First-principles data

| Compound | Space group | Theory | RPA atomization energy per atom [eV atom⁻¹] |
|---|---|---|---|
| SrCa2Ti2O7 | I4/mmm | the RPA on formation and cohesion (on r2SCAN's orbitals) | 5.93 |